The reaction [C5H7O2]* + Hf(OiPr)4 → OiPr* + [C5H7O2]Hf(OiPr)3 (Hf(OiPr)4 = tetraisopropoxohafnium) at a full inhibitor layer of acetylacetone (enol) (bound by Hacac + NH2* → C5H7O2* + NH3; 3.4 per nm²), less one molecule per cell, on amorphous Si3N4 film surface with NH2 and NH site densities of 4.3 and 4.3 nm⁻², respectively (surface cell area 1.16 nm²) was studied in r2SCAN+rVV10 (remark: not checked against measurements; its edge-sharing tetrahedra may be unusually reactive; one patch of a glass that a learned potential made; the slab has a lower form), where its transition-state energy relative to the separated reactants equals 1.66 eV, its reaction energy with the products still adsorbed, referenced to the separated reactants equals -0.73 eV and its reaction energy between isolated reactants and isolated products equals -0.63 eV. Within HSE06-D3(BJ)//r2SCAN+rVV10, the reaction O-H* + MoOCl4 → O-MoOCl3* + HCl at a full inhibitor layer of (dimethylamino)trimethylsilane (bound by SiMe3(NMe2) + H* → SiC3H9* + C2H7N; 2.7 per nm²) on amorphous Al2O3 with 7.2×10¹⁴ OH/cm² (surface cell area 1.11 nm²) (remark: not checked against measurements; one patch of a glass that a learned potential made; the slab has a lower form) is found to have a transition-state energy relative to the separated reactants of 0.53 eV, a barrier height measured from the adsorbed state of 1.40 eV, a shift of the transition-state energy by the inhibitor, inhibited less uninhibited surface, each at its best site of 1.91 eV, a reaction energy with the products still adsorbed, referenced to the separated reactants of 0.32 eV and a reaction energy between isolated reactants and isolated products of 0.22 eV. The reaction RuCpEt(CO)2 → Ru(C5H5)Et(CO)* + CO (RuCpEt(CO)2 = dicarbonyl(cyclopentadienyl)(ethyl)ruthenium) at a full inhibitor layer of (dimethylamino)trimethylsilane (bound by SiMe3(NMe2) + H* → SiC3H9* + C2H7N; 2.8 per nm²) on amorphous SiO2 with 4.1×10¹⁴ OH/cm² (surface cell area 1.45 nm²) was studied in HSE06-D3(BJ)//r2SCAN+rVV10 (remark: not checked against measurements; from a constrained structure, not a true saddle; one patch of a glass that a learned potential made; the slab has a lower form), where its transition-state energy relative to the separated reactants equals 4.23 eV, its barrier height measured from the adsorbed state equals 4.85 eV and its shift of the transition-state energy by the inhibitor, inhibited less uninhibited surface, each at its best site equals 2.93 eV. Within r2SCAN+rVV10, the reaction HfCp(OMe)3 → C8H13HfO3* + H* (by C-H scission; HfCp(OMe)3 = (cyclopentadienyl)trimethoxohafnium) at a full inhibitor layer of acetylacetone (enol) (bound by Hacac → C5H7O2* + ½ H2; 2.5 per nm²), less one molecule per cell, on Ru(0001) (clean surface) (surface cell area 1.57 nm²) (remark: not checked against measurements; an unconfirmed saddle; other bonds change too) is found to have a transition-state energy relative to the separated reactants of -0.70 eV, a barrier height measured from the adsorbed state of 0.51 eV and a shift of the transition-state energy by the inhibitor, inhibited less uninhibited surface, each at its best site of 1.78 eV. The reaction SiH(NMe2)3 → Si(NMe2)3* + H* (SiH(NMe2)3 = tris(dimethylamino)silane) at a full inhibitor layer of (dimethylamino)trimethylsilane (bound by SiMe3(NMe2) → SiC5H14N* + ½ H2; 2.0 per nm²), less one molecule per cell, on W(110) (clean surface) (surface cell area 1.48 nm²) was studied in optB88-vdW//r2SCAN+rVV10 (remark: not checked against measurements; from a constrained structure, not a true saddle), where its transition-state energy relative to the separated reactants equals -2.33 eV. The reaction Ti-O + H2O → Ti-OH + H-O of one molecule with one Ti-O bond in non-crystalline TiO2 (lowest of all such bonds tested) was studied in r2SCAN+rVV10 (remark: barely checked against measurements; a learned potential made the glass; probably about 0.2 eV too low, to judge by coupled cluster on molecules; the search is unsure in glasses with a metal; the attacked bond doesn't fully break), where its reaction barrier measured from the free molecule and the empty glass equals -0.45 eV. Within rev-vdW-DF2//r2SCAN+rVV10, the reaction Ru(tmm)(CO)3 → Ru(tmm)(CO)2* + CO (Ru(tmm)(CO)3 = tricarbonyl(trimethylenemethane)ruthenium) at a full inhibitor layer of (dimethylamino)trimethylsilane (bound by SiMe3(NMe2) + H* → SiC3H9* + C2H7N; 2.5 per nm²) on amorphous HfO2 with 6.7 OH per nm² (1.19 nm² cell) (remark: not checked against measurements; a higher saddle may lie on the way; an unconfirmed saddle; one patch of a glass that a learned potential made) is found to have a transition-state energy relative to the separated reactants of 2.47 eV, a barrier height measured from the adsorbed state of 3.03 eV and a shift of the transition-state energy by the inhibitor, inhibited less uninhibited surface, each at its best site of 1.58 eV. Within r2SCAN+rVV10, the reaction [C2H3O2]* + Ru(EtCp)2 → EtCp* + [C2H3O2]Ru(EtCp)* (Ru(EtCp)2 = bis(ethylcyclopentadienyl)ruthenium) at a full inhibitor layer of acetic acid (bound by AcOH + OH* → C2H3O2* + H2O; 5.6 per nm²), less one molecule per cell, on Cu2O(100) slab with 5.6 bridge-bonded OH per nm² (native Cu oxide model) (surface cell area 1.43 nm²) (remark: not checked against measurements; from a constrained structure, not a true saddle; the constraint may raise the top) is found to have a transition-state energy relative to the separated reactants of 2.58 eV and a barrier height measured from the adsorbed state of 3.32 eV. Within r2SCAN+rVV10, the reaction Si-F + H2O → Si-OH + HF of one molecule with one Si-F bond in 7 at.% F-doped silica glass (SiOF) modeled as Si36F8O68 (one site selected for low TS energy, d(Si–F) = 1.59 Å, attacked Si with 1 F and 3 O neighbors, leaving F with 1 Si) (remark: barely checked against measurements; the glass is a bond-switching model; probably about 0.2 eV too low, to judge by coupled cluster on molecules) is found to have a reaction barrier measured from the free molecule and the empty glass of 0.65 eV and a ΔE‡ relative to the molecule's lowest minimum beside the bond of 1.10 eV. Within r2SCAN+rVV10, the reaction Hf(NEtMe)4 → Hf(NEtMe)3* + NEtMe* (Hf(NEtMe)4 = tetrakis(ethylmethylamido)hafnium) at a full inhibitor layer of acetylacetone (enol) (bound by Hacac → C5H7O2* + ½ H2; 2.7 per nm²) on Cu(111) (clean surface) (surface cell area 1.48 nm²) (remark: not checked against measurements; the inhibitors move aside, over an unknown barrier; the top may be a constrained point on the way into the layer) is found to have a transition-state energy relative to the separated reactants of -0.14 eV and a shift of the transition-state energy by the inhibitor, inhibited less uninhibited surface, each at its best site of 1.38 eV. Within optB88-vdW//r2SCAN+rVV10, the reaction RuO4 → RuO3* + O* at a full inhibitor layer of pyridine (bound by pyridine → C5H4N* + ½ H2; 4.5 per nm²) on clean TiN (100) facet (surface cell area 1.78 nm²) (remark: not checked against measurements; from a constrained structure, not a true saddle; its electronic state is in doubt) is found to have a transition-state energy relative to the separated reactants of -3.83 eV and a shift of the transition-state energy by the inhibitor, inhibited less uninhibited surface, each at its best site of 2.23 eV. The reaction Ru(tmm)(CO)3 → C7H5O3Ru* + H* (by C-H scission; Ru(tmm)(CO)3 = tricarbonyl(trimethylenemethane)ruthenium) on native-oxide model for ruthenium consisting of a disordered RuO2 layer on Ru(0001) with 3.8 OH per square nanometre (surface cell area 1.57 nm²) was studied in optB88-vdW//r2SCAN+rVV10 (remark: r2SCAN+rVV10 missed its lab check on barriers; its electronic state is in doubt; one patch of a glass that a learned potential made), where its transition-state energy relative to the separated reactants equals 0.47 eV. Within r2SCAN+rVV10, the reaction Mo(CO)6 → Mo(CO)5* + CO* at a full inhibitor layer of 1,3-dimethylimidazol-2-ylidene (bound by IMe → C5H7N2* + ½ H2; 2.6 per nm²) on Mo(110) (clean surface) (surface cell area 1.54 nm²) (remark: not checked against measurements; an unconfirmed saddle; the inhibitors move aside, over an unknown barrier) is found to have a transition-state energy relative to the separated reactants of 1.00 eV, a barrier height measured from the adsorbed state of 1.58 eV and a shift of the transition-state energy by the inhibitor, inhibited less uninhibited surface, each at its best site of 6.31 eV. The reaction Si-CH3 + H2O → Si-OH + CH4 of one molecule with one Si-CH3 bond in hydrogenated amorphous silicon carbonitride (SiCN:H) with 39% H (modelled as Si36N22C28H54) (at one 1.87 Å bond picked as typical, with the attacked Si bonded to 1 H and 3 C, and the leaving C to 3 H and 1 Si at angles of 105°, 113° and 114° to the bond) was studied in PBE0-D3(BJ) on r2SCAN+rVV10 geometries (remark: barely checked against measurements; the glass is a bond-switching model; probably about 0.2 eV too low, to judge by coupled cluster on molecules), where its reaction barrier measured from the free molecule and the empty glass equals 2.05 eV and its ΔE‡ relative to the molecule's lowest minimum beside the bond equals 2.46 eV.